Calculated properties

| Crystal | Symmetry | Theory | Result |
|---|---|---|---|
| CsZn3F9 | P6/mmm | r2SCAN | zz component of the Cs electric-field-gradient tensor in its principal axis system 5.75 ×10²¹ V/m²; cesium electric field gradient (EFG) asymmetry parameter 0.00; absolute value of eQV_zz/h at the cesium nucleus 0.477 MHz; Cs NQR frequency ν_NQR (highest line) 0.102 MHz; zz component of the Zn electric-field-gradient tensor in its principal axis system 1.51 ×10²¹ V/m²; zinc electric field gradient (EFG) asymmetry parameter 0.50 |
| NaAcSiSe4 | P2_1/m | r2SCAN+rVV10 | zz component of the Na electric-field-gradient tensor in its principal axis system 0.36 ×10²¹ V/m²; sodium electric field gradient (EFG) asymmetry parameter 0.43; absolute value of eQV_zz/h at the sodium nucleus 0.901 MHz; Na NQR frequency ν_NQR (highest line) 0.464 MHz; zz component of the Ac electric-field-gradient tensor in its principal axis system -17.9 ×10²¹ V/m²; actinium electric field gradient (EFG) asymmetry parameter 0.67 |
| CaCdUF8 | I-4m2 | r2SCAN+U | zz component of the Ca electric-field-gradient tensor in its principal axis system -1.26 ×10²¹ V/m²; calcium electric field gradient (EFG) asymmetry parameter 0.00; absolute value of eQV_zz/h at the calcium nucleus 1.24 MHz; Ca NQR frequency ν_NQR (highest line) 0.266 MHz; zz component of the Cd electric-field-gradient tensor in its principal axis system 1.90 ×10²¹ V/m²; cadmium electric field gradient (EFG) asymmetry parameter 0.00 |
| HgIn2Te3Se | P1 | r2SCAN+rVV10 | zz component of the Se electric-field-gradient tensor in its principal axis system -15.7 ×10²¹ V/m²; selenium electric field gradient (EFG) asymmetry parameter 0.42 |